DFT results

Within DFT (r2SCAN), an O atom (bonded to 1 In, 1 Ga and 1 Zn; 2.50 Å from the defect) at interstitial H (charge +1; as a hydroxyl; nearest metals Ga at 2.4 Å, Zn at 2.5 Å, In at 2.9 Å, Zn at 2.9 Å and Zn at 3.0 Å) in amorphous InGaZnO4 of low density (5.24 g/cm³) (remark: such values missed their lab check; a learned potential made the glass; includes a lasting rearrangement of the glass) is found to have a ¹⁷O quadrupolar coupling constant C_Q of 4.85 MHz and an EFG asymmetry parameter η of 0.57.
Mode I cleavage on (10-10) in Ru in P63/mmc (interlayer spacing 1.56 Å at the cleavage plane) was studied in DFT (r2SCAN) (remark: r2SCAN probably overstates the clean faces' magnetism), where its tensile stress across the cleavage plane when rigidly opened by 0.15 Å equals 24.3 GPa, its tensile stress across the cleavage plane when rigidly opened by 0.3 Å equals 37.4 GPa, its tensile stress across the cleavage plane when rigidly opened by 0.45 Å equals 43.2 GPa, its tensile stress across the cleavage plane when rigidly opened by 0.56 Å equals 44.2 GPa, its tensile stress across the cleavage plane when rigidly opened by 0.6 Å equals 44.1 GPa and its tensile stress across the cleavage plane when rigidly opened by 0.8 Å equals 41.0 GPa.
Within HSE06 on r2SCAN geometries, an In atom (bonded to 6 O; 2.89 Å from the defect) at interstitial H (charge -1; as a hydroxyl; nearest metals In at 2.4 Å, In at 2.5 Å, In at 2.6 Å, In at 2.9 Å and In at 3.1 Å) in amorphous In-Ga-Zn-O (In:Ga:Zn = 10:1:1) (remark: such values missed their lab check, which had only other elements; a learned potential made the glass; it may ionize in a larger cell; metals trap two of the electrons, and in HSE06 such forms are almost never as stable as charge +1) is found to have a ¹¹⁵In C_Q of 205 MHz.
Within ωB97M-V//ωB97X-D3(BJ), the gas-phase dissociation SnHBr2⁺ → SnHBr⁺ + Br (remark: not checked against measurements) is found to have a 0 K dissociation energy of 2.84 eV.
Within LAK, an O vacancy in a stack of amorphous SiO2 between Pt(111) electrodes (1.5 Å from the electrode's outer plane at interface 1, at a site bonded to 2 Pt + 1 Si, 9.9×10¹³ per cm²) (remark: one site in one model; includes a wider rearrangement of the stack; run without spin; not checked against measurements) is found to have a formation energy with EF at the electrode Fermi level, relative to O2 molecules of 1.44 eV, an energy change on transferring O from this site to an interstitial site within the gate metal (negative if favorable) of 1.99 eV and a relocation energy of oxygen from this site to the nearest interface (negative if favorable) of -0.15 eV.
the removal of one nitrogen atom from an isolated HN3 molecule to leave N2H (parent molecule: hydrazoic acid) was studied in r2SCAN-D4//ωB97X-D3(BJ) (remark: not checked against measurements), where its dissociation energy at 0 K equals 4.53 eV.
the gas-phase dissociative ionization e⁻ + PtCl(CO) → PtCl⁺ + CO + 2 e⁻ was studied in ωB97M-V//ωB97X-D3(BJ) (remark: not checked against measurements), where its reaction threshold energy from thermochemistry at 0 K equals 12.00 eV.
Within hybrid DFT (HSE06), C on Al's site next to interstitial O in α-Al2O3 in R-3c (charge 0, spin 1/2, about C1 symmetry, nucleus: O with 1 C at 1.20 Å, part of the defect, 1.84 Å from the atom with the most spin) (remark: this charge is never the stable one) is found to have a ¹⁷O principal hyperfine coupling constant (smallest in magnitude) of -87.3 MHz, a ¹⁷O principal hyperfine coupling constant (middle by magnitude) of -89.8 MHz, an oxygen-17 hyperfine interaction tensor eigenvalue farthest from zero of -229 MHz and a core correction A1c to the ¹⁷O Fermi-contact hyperfine coupling of 35.1 MHz.